First-principles data

## Al4Ga3P6As in R3m, #160
DFT (r2SCAN) results
calculated largest gap near EF: 1.457 eV
calculated E_LUMO − E_HOMO: 1.457 eV

## BaAsF(001) surface in Cmcm, #63, 10.7 Å thick film
hybrid DFT (HSE06) results
calculated energy gap: 0.00 eV

## La6CO5 in C2/m, #12, neutral lanthanum vacancy (site 2 of 2), 36-atom supercell
hybrid DFT (HSE06) results
N(E) within ~0.4 eV of EF: 0.269 states/eV per atom

## InCo2U2 in P4/mbm, #127
HSE03 results
calculated energy gap: 0.00 eV

## RbGdO2 in R-3m, (11-20) surface, 5.3 Å film
HISS results
maximum spin magnetic moment on a single atom: 6.931 μB

## AuNiBa6 in P-31c, #163
DFT-PBEsol results
N(E) within ~0.4 eV of EF: 0.919 states/eV per atom
Voigt–Reuss–Hill shear modulus: 8.30 GPa
isotropic Young's modulus in the Voigt–Reuss–Hill (VRH) scheme: 20.79 GPa
second-order elastic constant C11: 24.68 GPa
second-order elastic constant C12: 8.39 GPa
second-order elastic constant C13: 7.86 GPa

## Ta2PdTe6 in C2/m, #12
DFT (r2SCAN) results
remark: doubtful: it includes the strain energy of another functional's geometry
enthalpy of formation: -0.39 eV per atom

## NaAuI3 in C2/m, (100) surface, 11.0 Å film
DFT (r2SCAN) results
electron affinity: 5.28 eV

## Al3Au2RhZrHf2(010) surface in Amm2, #38, 11.6 Å thick film
DFT-PBEsol results
N(E) within ~0.2 eV of EF: 0.590 states/eV per atom

## IrLa4O7 in C2/m, #12, barium-for-lanthanum substitution (8-fold site), 1-in-12 replacement
DFT (r2SCAN) results
remark: doubtful: two programs disagree under PBEsol
ΔE_sub: 3.04 eV

## Ti2SiN in R-3m, #166
hybrid DFT (HSE06) results
calculated energy gap: 0.00 eV

## MgZn7SSe7 in Cm, neutral Zn vacancy (site 4 of 5), 32-atom cell
DFT (r2SCAN) results
mean outward relaxation of the nearest neighbours around the defect: -0.029 Å
largest atomic shift in the host crystal: 0.081 Å